Calculations on orthorhombic Li5Pd5Sr2 in Pmmm with MS2 yield a mean atomic volume of 17.8 Å3/atom. Calculations on a substitutional Li impurity at the Zn site in cubic SeTe3Zn4 in P-43m with a hydrogen-like model (on r2SCAN+rVV10's band mass) (remark: a hydrogen-like estimate) yield an acceptor ionisation energy (EA − EV) of 0.08 eV and a trap depth of the deepest defect level, relative to the nearest band edge of 0.08 eV. Calculations on monoclinic MoO2Sn in C2/m with HSE06+D3 yield a heat of formation of -1.24 eV atom⁻¹. With r2SCAN, we obtain for rhombohedral GeO3Ti in R-3 a heat of formation of -2.46 eV atom⁻¹. With r2SCAN, we obtain for ScZr7 in P-6m2 a density ρ of 6.03 g/cm3, an energy above the lowest-energy combination of other phases of 17 meV per atom, an E_coh of 5.48 eV atom⁻¹ and a density of states at the Fermi level of 0.65 per eV per atom. Calculations on VMo31O48 in R3 with r2SCAN+U yield a modulus of elasticity in shear of 59 GPa and a Young's modulus of 161 GPa. With r2SCAN, we obtain for rhombohedral Co8MnY3 in R-3m a heat of formation of -0.10 eV atom⁻¹. With r2SCAN, we obtain for tetragonal MgPt2 in I41/amd a density ρ of 14.93 g/cm3, an energy above the lowest-energy combination of other phases of 0 meV per atom, an E_coh of 5.08 eV atom⁻¹ and a density of states at the Fermi level of 0.37 per eV per atom. With r2SCAN, we obtain for monoclinic HfO6Si2 in C2/c a heat of formation of -3.27 eV atom⁻¹. With RPBE, we obtain for the (103) surface of orthorhombic B2Ni5Pr in Immm (remark: on (103), next to Ni and Pr) an E_ads(dissociated CH4, adjacent fragments, RPBE) of 0.37 eV. Calculations on the (01-12) surface of delafossite CuGaO2 with r2SCAN yield an adsorption energy of H2O at a cation site of -0.69 eV, an adsorption energy of NH3 at a cation site of -0.92 eV and a cation-site adsorption energy of H2O relative to that of NH3 of 0.23 eV. Calculations on triclinic Bi8Ir7O32Sc in P1 with r2SCANh yield a mean atomic volume of 12.7 Å3/atom.